Calculated properties

Within HSE06 + transition-state theory with a kT/h prefactor, a near-interface Si dangling bond with one Si–Si and two Si–O back bonds in a stack of SiO2 on Si0.75Ge0.25(110) coherently strained to Si (1.4 Å into the amorphous SiO2 from interface 1, total charge 0, reaction: Si-H + HCl → Si-Cl + H2) (remark: one path at one site in one model; not checked against measurements) is found to have an order of magnitude, log10(k/s⁻¹), of the forward rate with zero-point vibrational energy correction at 125 °C of -3.1 and an order of magnitude, log10(k/s⁻¹), of the forward rate with zero-point vibrational energy correction at 400 °C of 3.7.
a C DB with three Si nearest neighbours near the interface of SiO2/4H-SiC, polar faces (0.8 Å into the 4H-SiC from interface 2, the C face, (000-1), of 4H-SiC against SiO2, total charge -1, reaction: C-H → bare C + H in a nearby bond) was studied in r²SCAN + transition-state theory with a kT/h prefactor (remark: one path at one site in one model; the bonds that change differ from those named; the same calculation in HSE06 missed its lab check), where its order of magnitude, log10(k/s⁻¹), of the forward rate with zero-point vibrational energy correction at 125 °C equals -21.1, its order of magnitude, log10(k/s⁻¹), of the forward rate with zero-point vibrational energy correction at 400 °C equals -7.0, its base-10 logarithm of the reverse rate constant (s⁻¹) including zero-point energy at 125 °C equals -11.5 and its base-10 logarithm of the reverse rate constant (s⁻¹) including zero-point energy at 400 °C equals -1.3.
an As3≡Ga• dangling bond near the Al2O3/In0.5Ga0.5As(110) interface (1.2 Å into the In0.5Ga0.5As from interface 1, the upper (110) face of In0.5Ga0.5As against Al2O3, total charge 0, reaction: Ga• + NH3 → Ga-NH2 + H) was studied in r²SCAN + transition-state theory with a kT/h prefactor (remark: one path at one site in one model; the released atom ends up bonded, not free; not checked against measurements), where its order of magnitude, log10(k/s⁻¹), of the forward rate with zero-point vibrational energy correction at 125 °C equals 2.3 and its order of magnitude, log10(k/s⁻¹), of the forward rate with zero-point vibrational energy correction at 400 °C equals 6.8.
an N dangling bond (backed by two Al and one Ga) near the interface of SiO2 on the polar faces of Al0.25Ga0.75N (0.8 Å into the Al0.25Ga0.75N from interface 2, the N face, (000-1), of Al0.25Ga0.75N against SiO2, total charge 0, reaction: N-H + H′2 → N-H′ + HH′) was studied in HSE06 + transition-state theory with a kT/h prefactor (remark: one path at one site in one model; not checked against measurements), where its order of magnitude, log10(k/s⁻¹), of the forward rate with zero-point vibrational energy correction at 125 °C equals -5.8, its order of magnitude, log10(k/s⁻¹), of the forward rate with zero-point vibrational energy correction at 400 °C equals 2.1, its base-10 logarithm of the reverse rate constant (s⁻¹) including zero-point energy at 125 °C equals -5.8 and its base-10 logarithm of the reverse rate constant (s⁻¹) including zero-point energy at 400 °C equals 2.1.
an O vacancy (V_O) near the interface in Al-doped HfO2 on SiO2 on Si(001) (0.2 Å into the amorphous HfO2 from interface 3, the second interface of SiO2 with HfO2, total charge 0, reaction: the O vacancy + H2 → 2 H on its cations) was studied in HSE06 + transition-state theory with a kT/h prefactor (remark: one path at one site in one model; not checked against measurements), where its order of magnitude, log10(k/s⁻¹), of the forward rate with zero-point vibrational energy correction at 125 °C equals 8.9, its order of magnitude, log10(k/s⁻¹), of the forward rate with zero-point vibrational energy correction at 400 °C equals 10.8, its base-10 logarithm of the reverse rate constant (s⁻¹) including zero-point energy at 125 °C equals 9.5 and its base-10 logarithm of the reverse rate constant (s⁻¹) including zero-point energy at 400 °C equals 11.1.